Simulation summary

r2SCAN+rVV10 gives the band of the Si-O stretch of O bonded to Hf and Si (mixed with the bend of OH bonded to Si; the higher in wavenumber of 2 such; one mode per cell) at the reacting site after the step Hf-O-H* + SiH(NMe2)3 → Hf-O-SiH(NMe2)2* + HNMe2 (earlier: HfCl4 binds at O-H and loses Cl as HCl, then H2O replaces the grafted group's Cl with OH, releasing HCl (three times)) on α-cristobalite SiO2(101) surface with 4.9 single silanol groups per nm² (1.6 nm² supercell) (remark: not checked against measurements; the product may have lower forms) an infrared intensity (per cell, field normal to the surface) of 310 km/mol.